Calculated properties

* Cu<sub>2</sub>BeGeS<sub>4</sub> (111) (space group I-42m): r2SCAN (remark: may be polar) specific surface energy 0.56 J/m^2
* TaNiP (012) (space group Pnma), treated as non-magnetic: r2SCAN WF 4.34 eV